Simulation summary

According to r2SCAN+rVV10 and r2SCAN, AlCuP<sub>2</sub>S<sub>6</sub> (R3) has a position of the strongest Raman peak of 365 cm^-1, a percentage of the total Raman spectral area in the strongest line of 34, a scattering efficiency of the most intense Raman band of 2600 ×10⁻⁹ per cm per sr, a Raman scattering efficiency integrated over the whole spectrum of 7700 ×10⁻⁹ per cm per sr and a Tr(ε<sub>∞</sub>)/3 of 6.26.
At the r2SCAN+rVV10 and r2SCAN level, CaSrAs<sub>2</sub> (P-62m) shows a position of the strongest Raman peak of 239 cm^-1, a percentage of the total Raman spectral area in the strongest line of 33, a scattering efficiency of the most intense Raman band of 14000 ×10⁻⁹ per cm per sr, a Raman scattering efficiency integrated over the whole spectrum of 41000 ×10⁻⁹ per cm per sr and a Tr(ε<sub>∞</sub>)/3 of 7.72.
According to r2SCAN+rVV10 and r2SCAN, Y2AgAuS4 (P-6m2) has a position of the strongest Raman peak of 201 cm^-1, a percentage of the total Raman spectral area in the strongest line of 71, a scattering efficiency of the most intense Raman band of 590 ×10⁻⁹ per cm per sr, a Raman scattering efficiency integrated over the whole spectrum of 830 ×10⁻⁹ per cm per sr and a Tr(ε<sub>∞</sub>)/3 of 5.42.
According to r2SCAN+rVV10 and r2SCAN, MoCu<sub>2</sub>Se<sub>4</sub> (I-42m) has a position of the strongest Raman peak of 262 cm^-1, a percentage of the total Raman spectral area in the strongest line of 51, a scattering efficiency of the most intense Raman band of 10000 ×10⁻⁹ per cm per sr, a Raman scattering efficiency integrated over the whole spectrum of 20000 ×10⁻⁹ per cm per sr and a Tr(ε<sub>∞</sub>)/3 of 8.22.
At the DFT (r2SCAN) level, BaPdTeO6 (P312) shows a position of the strongest Raman peak of 584 cm^-1, a percentage of the total Raman spectral area in the strongest line of 42, a scattering efficiency of the most intense Raman band of 990 ×10⁻⁹ per cm per sr, a Raman scattering efficiency integrated over the whole spectrum of 2400 ×10⁻⁹ per cm per sr and a Tr(ε<sub>∞</sub>)/3 of 4.42.
According to DFT (r2SCAN), GaBiO<sub>3</sub> (Cm) has a position of the strongest Raman peak of 89 cm^-1, a percentage of the total Raman spectral area in the strongest line of 34, a scattering efficiency of the most intense Raman band of 610 ×10⁻⁹ per cm per sr, a Raman scattering efficiency integrated over the whole spectrum of 1800 ×10⁻⁹ per cm per sr and a Tr(ε<sub>∞</sub>)/3 of 5.07.
According to DFT (r2SCAN), Zr4O5N2 (I4cm) has a position of the strongest Raman peak of 454 cm^-1, a percentage of the total Raman spectral area in the strongest line of 13, a scattering efficiency of the most intense Raman band of 210 ×10⁻⁹ per cm per sr, a Raman scattering efficiency integrated over the whole spectrum of 1700 ×10⁻⁹ per cm per sr and a Tr(ε<sub>∞</sub>)/3 of 5.98.
According to DFT (r2SCAN), Zr<sub>2</sub>LaF<sub>11</sub> (Ibam) has a position of the strongest Raman peak of 602 cm^-1, a percentage of the total Raman spectral area in the strongest line of 38, a scattering efficiency of the most intense Raman band of 18 ×10⁻⁹ per cm per sr, a Raman scattering efficiency integrated over the whole spectrum of 47 ×10⁻⁹ per cm per sr and a Tr(ε<sub>∞</sub>)/3 of 2.33.